Mo₂WNbSe₈ (No. 187), under uniaxial strain of -0.75% in the [1-100] direction by r²SCAN+rVV10 -> near-Fermi-level density of states (DOS, window half-width ≈ 0.4 eV) 0.225 states/eV per atom
MoSiC₂ (No. 156), +1.5% equibiaxial strain in (0001) by r²SCAN -> perpendicular strain ε⊥ along the (0001) normal -0.927 %
Zn₂SrSi₂ (No. 44) by PBEsol -> heat of formation -0.29 eV/atom
gadolinium cuprate (No. 139), +3% equibiaxial strain in (001) by r²SCAN -> magnetic moment per atom 2.02 μ_B/atom